DFT results

1. neutral hydrolysis of the Si–C bond of the SiC or SiCO model cluster Si(OH)₃-CH₂SiH₃ in water, 4 further explicit waters, in pure water, an alternative to the lowest path found, dissociative path: r²SCAN-D4/SMD//B3LYP-D4 (remark: this method missed its lab check; rough, as a constrained structure stands in for a saddle) ΔG‡(25 °C, largest rise from reactants or any earlier minimum) 177.7 kJ/mol
2. CHC* decomposition to C2* + H* on the Si termination of C49-TiSi₂(021) in the a < c < b cell setting: RPBE//rev-vdW-DF2 (remark: not checked against measurements) surface reaction energy ΔE, each adsorbate in its own cell 0.35 eV